First-principles data

At the DFT-r2SCAN level, Na₃AgSn₂O₆ (space group C2/m) shows a conduction-band density-of-states effective mass of 0.32 m₀, a conduction band effective density of states Nc at 300 K of 4.5e+18 cm^-3, a spacing of the two lowest CBs of 4.05 eV, a hole effective mass mh* of 9.1 m₀, a density-of-states mass md* for holes of 12 m₀ and a Nv at 300 K of 1.1e+21 cm^-3.